First-principles data

Calculations on C27H24FeN2 (P1, #1) with r2SCAN+rVV10 yield a principal component of the electric field gradient at the iron site of 11.5 ×10²¹ V/m² and an EFG asymmetry parameter η at the Fe site of 0.02.
Calculations on KCu4MgV3O13 (P2_1/m, #11) with r2SCAN+U yield a Weiss temperature θW of -37 K.
With r2SCAN, we obtain for ZrFe2Zn20 (Fd-3m, #227) a Bader partial charge averaged over Zr sites of 1.39 e, a Bader partial charge averaged over Fe sites of -0.15 e and a Bader partial charge averaged over Zn sites of -0.05 e.
Calculations on Mg8NiIn2 (Immm, #71) with r2SCAN yield an absorptive part of the interband relative permittivity at 0.5 eV of 62, an absorptive part of the interband relative permittivity at 0.75 eV of 28, an absorptive part of the interband relative permittivity at 1 eV of 23, an absorptive part of the interband relative permittivity at 1.25 eV of 41, an absorptive part of the interband relative permittivity at 1.5 eV of 45 and an absorptive part of the interband relative permittivity at 2 eV of 33.
Calculations on MnNiZn2 (I4/mmm, #139) with r2SCAN (remark: metallic, and in good metals electrons carry most of the heat) yield a Pugh ratio (K/G) of 2.92, a longitudinal sound velocity of 4.63 km/s, a S-wave velocity VS of 2.24 km/s, a Debye sound velocity vD of 2.52 km/s, a characteristic Debye temperature Θ of 321 K and a minimum lattice contribution to the thermal conductivity of 0.93 W m-1 K-1.
Calculations on Gd(C2O4)Cl·3H2O (P2_1/c, #14) with r2SCAN+rVV10 yield a Bader partial charge averaged over Gd sites of 2.30 e, a Bader partial charge averaged over H sites of 0.62 e, a Bader partial charge averaged over C sites of 1.76 e, a Bader partial charge averaged over O sites of -1.26 e and a Bader partial charge averaged over Cl sites of -0.73 e.
Calculations on Rb2Sb4S7 (P-1) with r2SCAN+rVV10 yield an effective hole mass along a direction 9 degrees from the crystallographic b axis of 2.3 m_e, a hole mass 21° off the bc-plane normal of 9.9 m_e and a hole effective mass mh* at 13° to the [101] axis of 10 m_e.
With r2SCAN+rVV10, we obtain for Cs4La3AcTe8 (R-3m) a formation energy per atom of -1.76 eV atom⁻¹.
With r2SCAN, we obtain for MgPtIn (P-62m) a DOS(EF) of 0.32 per eV per atom.
Calculations on K2BaInAs2 (Pmc2_1, #26) with r2SCAN+rVV10 yield a formation energy per atom of -0.78 eV atom⁻¹.
Calculations on N2O3 (P2_12_12_1, #19) with r2SCAN+rVV10 yield a Pugh ratio (K/G) of 2.20, a longitudinal sound velocity of 2.95 km/s, a S-wave velocity VS of 1.57 km/s, a Debye sound velocity vD of 1.75 km/s, a characteristic Debye temperature Θ of 221 K and a minimum lattice contribution to the thermal conductivity of 0.61 W m-1 K-1.
Calculations on Na3GeTe3 (P2_1/c, #14) with r2SCAN+SOC yield a r2SCAN band gap with spin-orbit coupling of 1.59 eV.
With r2SCAN, we obtain for MgTiNi4 (F-43m, #216) a formation energy per atom of -0.29 eV atom⁻¹.
Calculations on NaDySe2 (R-3m, #166) with r2SCAN+rVV10 yield an elastic stiffness C11 of 101 GPa, an elastic stiffness C12 of 25.4 GPa, an elastic stiffness C13 of 24.0 GPa, an elastic stiffness C33 of 64.2 GPa, an elastic stiffness C44 of 27.3 GPa and an elastic stiffness C14 of 6.7 GPa.
Calculations on Cu2P3O10 (P2_1/m, #11) with r2SCAN yield a DOS(EF) of 0.14 per eV per atom.
Calculations on MgFeScO4 (Imma, #74) with r2SCAN+SOC yield a magnetic anisotropy energy density of 0.16 MJ/m³ and a magnetocrystalline anisotropy (MCA) of 0.080 meV per magnetic atom.
Calculations on C4H8Li2O8 (P-1) with r2SCAN+rVV10 yield an elastic stiffness C11 of 63.4 GPa, an elastic stiffness C12 of 24.0 GPa, an elastic stiffness C13 of 39.4 GPa, an elastic stiffness C22 of 46.3 GPa, an elastic stiffness C23 of 19.6 GPa and an elastic stiffness C33 of 54.6 GPa.
With r2SCAN, we obtain for Ca2Ni4GaP3 (P-4m2, #115) a barycentre of the filled part of the P 3p band referenced to the Fermi energy of -4.34 eV.
Calculations on Cs3Ag2CdF9 (P-3m1, #164) with r2SCAN yield a me* in the ab plane of 1.1 m_e and an electron effective mass along [001] of 1.3 m_e.
Calculations on Sc3Ru4Sn (R-3m, #166) with r2SCAN yield a Sc 3d electron count per atom (filled states) of 1.8, a barycentre of the filled part of the Sc 3d band referenced to the Fermi energy of -1.88 eV, a Ru 4d electron count per atom (filled states) of 7.6, a barycentre of the filled part of the Ru 4d band referenced to the Fermi energy of -1.73 eV, a Sn 5s electron count per atom (filled states) of 1.2 and a barycentre of the filled part of the Sn 5s band referenced to the Fermi energy of -8.32 eV.
With r2SCAN, we obtain for Sc2AgAu (P4/mmm, #123) a plasma frequency of 5.36 eV, a r.m.s. Fermi speed of 5.79 ×10⁵ m/s, a ρλ of 10.2 ×10⁻¹⁶ Ω m², a smallest principal plasma frequency of 5.30 eV, a largest principal value of ωp of 5.39 eV and a figure of merit ρλ along the optimal transport axis of 10.1 ×10⁻¹⁶ Ω m².
Calculations on YCl2F (Immm, #71) with r2SCAN+rVV10 yield a principal component of the electric field gradient at the fluorine site of 3.59 ×10²¹ V/m² and an EFG asymmetry parameter η at the F site of 0.05.
With r2SCAN+U+rVV10, we obtain for FeCl2 (C2/m, #12) an elastic stiffness C46 of -4.7 GPa.
Calculations on Ti4MoNi3 (Pmmm, #47) with r2SCAN yield a shortest Ti–Ni bond length of 2.55 Å and a shortest Ti–Mo bond length of 2.63 Å.
Calculations on SrTmCuSe3 (Cmcm) with r2SCAN yield a m*_DOS (electrons) of 0.66 m_e, an electron effective density of states (Nc) at 300 K of 1.3e+19 cm⁻³, a spacing of the two lowest CBs of 0.40 eV, a hole mass of 0.80 m_e, a valence band DOS mass of 0.97 m_e and a NV (300 K) of 2.4e+19 cm⁻³.
With r2SCAN, we obtain for V3CrGa2N2 (P3m1, #156) a net magnetic moment μ of 0.00 Bohr magnetons per atom.
With r2SCAN, we obtain for MgRh4ZnAl2 (P4/mmm, #123) a plasma frequency of 5.94 eV, a r.m.s. Fermi speed of 8.32 ×10⁵ m/s, a ρλ of 12.0 ×10⁻¹⁶ Ω m², a smallest principal plasma frequency of 5.60 eV, a largest principal value of ωp of 6.10 eV and a figure of merit ρλ along the optimal transport axis of 11.4 ×10⁻¹⁶ Ω m².
Calculations on Y2Pd2Ge (C2/c, #15) with r2SCAN yield a shortest Pd–Ge bond length of 2.63 Å and a shortest Y–Pd bond length of 2.88 Å.
Calculations on Sr3WO6 (R-3, #148) with r2SCAN yield a volume of 16.0 Å^3/atom.
Calculations on ordered AuIn1.5Ga4.5 (Immm, #71) with r2SCAN yield a ρλ along the worst axis of 15.0 ×10⁻¹⁶ Ω m².
With r2SCAN+rVV10, we obtain for RbKAg2Br4 (I222, #23) a modulus of the bromine nuclear quadrupole coupling e²Qq/h of 177 MHz and a highest-frequency Br NQR line of 88.5 MHz.
Calculations on FeInVF6 (C2) with r2SCAN+U yield a V 3d electron count per atom (filled states) of 2.9, an occupied V 3d band centre relative to the VBM of -2.63 eV, a F 2p electron count per atom (filled states) of 5.6 and an occupied F 2p band centre relative to the VBM of -5.23 eV.